DFT results

Calculations on the F_i defect in monoclinic V5C2 [C2/c] with r2SCAN meta-GGA yield a binding energy of an extra fluorine atom to the host lattice of 1.51 eV, a change in cell volume induced by one extra fluorine atom of 6.1 Å3 and a change in total magnetic moment of the cell on adding one F atom of 0.00 μ_B.

With r²SCANh, we obtain for monoclinic Sn7WO16 [C2] a heat of formation of -1.8 eV/atom.